Computed values

| Formula | System | Theory | Remark | Transition level above valence band of Al0.25Ga0.75N (+3/+1) [eV] | Transition level above valence band of Al0.25Ga0.75N (+1/0) [eV] | Transition level above valence band of Al0.25Ga0.75N (0/-1) [eV] |
|---|---|---|---|---|---|---|
| an N vacancy near the interface of Al2O3 on Al0.25Ga0.75N(0001) | 4.0 Å into the Al0.25Ga0.75N from interface 1, the Ga face, (0001), of Al0.25Ga0.75N against Al2O3 | TASK | one site in one model; the same calculation in HSE06 missed its lab check | 0.00 | 2.92 | 3.18 |